| Crystal | Symmetry | System | Method | Remark | Result |
|---|---|---|---|---|---|
| monoclinic zirconia | #14 | chromium atom occupying a zirconium lattice site (Cr_Zr), total spin moment of 3 μB in the -1 charge state and 4 μB in the -2 charge state | HSE06 | such values missed their lab check | relaxation energy (charge -1, from the geometry of charge -2) 2.11 eV; relaxation energy (charge -2, from the geometry of charge -1) 1.23 eV |
| fluorosilicate glass (SiOF) with 7% F (modelled as Si36F8O68) | - | one N2 molecule, at one cell's bottleneck, in a ring of 7 Si and 7 O atoms, centred 2.2 Å from the nearest atom of the undisturbed glass, closest contact N to O 2.55 Å | r²SCAN on r²SCAN+rVV10 geometries | not checked against measurements; the glass is a bond-switching model | barrier to permeation (highest point of the easiest path through the glass, relative to the free gas) 0.92 eV; barrier to diffusion (highest point of the easiest path through the glass, relative to the lowest site) 1.00 eV |
| the gas-phase dissociative electron attachment e⁻ + Si(NMe2)(OMe) → Si(OMe)⁻ + NMe2 | - | - | ωB97M-V//ωB97X-D3(BJ) | not checked against measurements | thermochemical threshold energy at 0 K 3.64 eV |
| (111) face of TiN with a full O adlayer, one-third H-capped, occupying the positions of the missing next N layer | - | C atom (in CH3O3S, which has no bond to the surface; bonded to 3 H and S) of reacted MeSO3H (split into CH3O3S (with no bond to the surface) and H (on O)), adsorption density 1.08 nm⁻² | PBEsol ΔSCF on r²SCAN+rVV10 geometries | not checked against measurements; an idealized termination; other products may be lower; the hole is probably overscreened in this small cell; a charge-transfer final state, so the main line may lie higher | core-level C 1s binding-energy shift (relative to C bonded to 3 H and S in gaseous MeSO3H, after adding the adsorbate-free surface's work function) -2.12 eV |